DFT results

When orthorhombic Se₅Ti [Cmcm, orthorhombic] (at a pressure of 1.5 GPa) is calculated with r²SCAN+D3(BJ), the longest distance from Se to its first shell of neighbours is 2.908 Å and the change in volume is -4.379 %. When monoclinic Ag₂Au₂BaSe₈Sn₂Sr [P2, monoclinic] (-2% equibiaxial strain in (001)) is calculated with HSE06, the longest distance from Se to its first shell of neighbours is 2.560 Å and the strain normal to the (001) plane is 3.277 %. When C5H4N2Se2 [P21/m] (at 1.5 GPa) is calculated with r²SCAN+D3(BJ), the longest distance from Se to its first shell of neighbours is 1.887 Å and the change in volume is -6.604 %. When orthorhombic SSeU [Pnma, orthorhombic] (+1.5% [100] uniaxial strain) is calculated with PBEsol, the longest distance from Se to its first shell of neighbours is 3.568 Å and the mean transverse strain is -0.493 %.